DFT results

formula & case & method & remark & result \\
\hline
diamond(100)-(2×1), with one H on each dimer atom, after adsorbing 1.0 O per nm² & 1.01 nm² cell & r2SCAN+rVV10 & a rebuilt layer, which a real surface needn't reach & mean Bader charge (added O bonded to 2 C) -1.11 e; mean O-C bond length (added O bonded to 2 C) 1.421 Å \\
water attack on cluster-modeled SiO$_{2}$ (Si(OSiH$_{3}$)(OH)$_{2}$-OSiH$_{3}$) with Si-O bond rupture in aqueous solution & 4 additional explicit water molecules, pure water, associative mechanism & ωB97M-V/C-PCM//B3LYP-D4 & this method missed its lab check & Gibbs energy barrier at 25 °C (largest rise from the reactants or any minimum reached first) 92.1 kJ/mol; log10 of the Eyring rate per bond in s⁻¹ (25 °C, in pure water) -3.3 \\
bilayer of GaSe-type Ga2SSe (Se-Ga-Ga-S from the bottom) on HfS2 sliding from AbC AccA to AbC BaaB stacking & stacking listed bottom to top, anions in uppercase, layers strained to a common in-plane lattice constant & rev-vdW-DF2 & not checked against measurements; sensitive to the choice of valence shells & interlayer binding energy (in AbC AccA stacking) 17.58 meV/Å²; sliding barrier (out of AbC AccA stacking) 20.21 meV per unit cell; sliding barrier per area (out of AbC AccA stacking) 1.748 meV/Å²; sliding barrier (out of AbC BaaB stacking) 5.26 meV per unit cell; peak interlayer shear stress (out of AbC AccA stacking) 349 MPa \\
hydroxylated MgO (111) facet (initially 13.1 bridging OH/nm²) at a surface uptake of 4.4 HCl/nm² & 0.92 nm^2 surface supercell & r2SCAN+rVV10 & a rebuilt layer, which a real surface needn't reach; from a provisional projection & mean ICOHP of the intact back bonds to Mg before the modification (surface O bonded to 1 H of the added atoms) -1.52 eV; mean ICOHP of the intact back bonds to Mg after the modification (surface O bonded to 1 H of the added atoms) -0.87 eV \\
a-In–Ga–Zn–O with cation ratio In:Ga:Zn = 1:3:6 & H atom (neighbours Zn at 1.67 Å (which has 3 O), Ga at 1.92 Å (4 O), Zn at 2.11 Å (4 O); nearest O at 2.25 and 2.41 Å) at interstitial H (charge -1; as H on metal; nearest metals Zn at 1.7 Å, Ga at 1.9 Å, Zn at 2.1 Å, Ga at 2.4 Å and Zn at 2.9 Å) & HSE06 on r2SCAN geometries & such values missed their lab check, which had only other elements; a learned potential made the glass; usually not the lowest form at this charge & quadrupole coupling C_Q of ²H 0.060 MHz; field-gradient asymmetry η 0.27 \\
the gas-phase ligand exchange NbH3Cp2 + Al(CH3)3 → NbH3(CH3)Cp + Al(CH3)2Cp & - & ωB97X-D3(BJ) & - & Nb-C distance (reacting bond in the first reactant) 2.37 Å; Nb-C Mayer bond order (reacting bond in the first reactant) 2.02; Hirshfeld charge on the Nb in the first reactant 0.41 e; Al-C distance (reacting bond in the second reactant) 1.96 Å; Al-C Mayer bond order (reacting bond in the second reactant) 1.05; Hirshfeld charge on the Al in the second reactant 0.59 e \\
initially clean Pd(111) after adsorption of 22.9 O atoms per nm² & reaction O(g) → O(surface), 0.79 nm^2 surface supercell & RPBE//r2SCAN+rVV10 & r2SCAN+rVV10 missed its lab check; a rebuilt layer, which a real surface needn't reach; its electronic state is in doubt; r2SCAN+rVV10's magnetism here may be an artefact & mean reaction energy (from zero up to this coverage) -3.21 eV \\
gaseous ScH(OiPr)2 & name: hydridodiisopropoxoscandium & B2GP-PLYP-D3(BJ)//ωB97X-D3(BJ) & not checked against measurements & vertical ionization energy 9.03 eV; adiabatic ionization energy (the cation is rearranged) 7.40 eV; vertical electron affinity 0.14 eV; adiabatic electron affinity 0.38 eV; anion vertical detachment energy 0.58 eV \\